w-Al₀.₇₅Sc₀.₂₅N:Ga with Ga at 16.7% of cation sites, film orientation (0001), 0% biaxial strain, single quasi-random Al₂₈Sc₁₂Ga₈N₄₈ supercell, mono-domain by GGA-PBEsol (remark: not checked against measurements) -> elastic constant C11 306 GPa, elastic constant C12 143 GPa, elastic constant C13 124 GPa, elastic constant C33 239 GPa, elastic constant C44 92 GPa
Pca2₁ HfO₂ with In on 3.12% and Ta on 3.12% of the cation sites, cell and ions relaxed to zero stress, single Hf₃₀InTaO₆₄ SQS cell, single-domain state, 1 along the long axis, 3 along P measured from the fluorite phase by GGA-PBEsol (remark: not checked against measurements) -> elastic constant C11 382 GPa, elastic constant C22 395 GPa, elastic constant C33 385 GPa, elastic constant C23 131 GPa, elastic constant C13 115 GPa, elastic constant C12 150 GPa
wurtzite Al0.75Sc0.25N with As on 2.08% of the anion sites, stress-free, one quasi-random Al36Sc12N47As cell, single domain by HSE (remark: not checked against measurements) -> elastic constant C11 325 GPa, elastic constant C12 147 GPa, elastic constant C13 124 GPa, elastic constant C33 250 GPa, elastic constant C44 104 GPa
wurtzite Al0.83Sc0.17N with Gd on 8.33% of the cation sites, stress-free, one quasi-random Al36Sc8Gd4N48 cell, single domain by LDA (remark: not checked against measurements) -> elastic constant C11 302 GPa, elastic constant C12 153 GPa, elastic constant C13 130 GPa, elastic constant C33 239 GPa, elastic constant C44 93 GPa
w-GaN:Sc with Sc at 33.3% of cation sites, film orientation (0001), -2% biaxial strain, single quasi-random Ga₃₂Sc₁₆N₄₈ supercell, mono-domain by GGA-PBEsol (remark: not checked against measurements) -> elastic constant C11 288 GPa, elastic constant C12 151 GPa, elastic constant C13 128 GPa, elastic constant C33 271 GPa, elastic constant C44 62 GPa
HfO₂ (polar orthorhombic Pca2₁) doped with Ba on 3.12% of the cation sublattice and charge-balanced by vacancies on 1.56% of O sites, (001) thin film under -3% epitaxial strain, equal biaxial, one Hf₃₁BaO₆₃ SQS supercell, single-domain, Cartesian 1 along the longest lattice vector of the polar cell, 3 along +P with fluorite as the zero of polarization by LDA (remark: not checked against measurements) -> elastic constant C11 482 GPa, elastic constant C22 379 GPa, elastic constant C33 420 GPa, elastic constant C23 155 GPa, elastic constant C13 159 GPa, elastic constant C12 221 GPa
w-AlN:B with B at 6.25% of cation sites, single-domain, fully relaxed Al₄₅B₃N₄₈ supercell, one special quasi-random structure by HSE (remark: not checked against measurements) -> elastic constant C11 419 GPa, elastic constant C12 144 GPa, elastic constant C13 113 GPa, elastic constant C33 394 GPa, elastic constant C44 127 GPa
orthorhombic Pca2₁ HfO₂, (101) thin film under +3% epitaxial strain, equal biaxial, single-domain, Cartesian 1 along the longest lattice vector, 3 along +P with fluorite as the zero of polarization by r²SCAN+rVV10 (remark: not checked against measurements) -> elastic constant C11 250 GPa, elastic constant C22 387 GPa, elastic constant C33 377 GPa, elastic constant C23 101 GPa, elastic constant C13 53 GPa, elastic constant C12 63 GPa